First-principles data

When Sc2V4O9 (P2/c) is calculated with r²SCAN+U, the C44 is 71.3 GPa, the C55 is 93.7 GPa, the C66 is 80.6 GPa, the C15 is 1.2 GPa, the C25 is 1.7 GPa and the C35 is 4.2 GPa.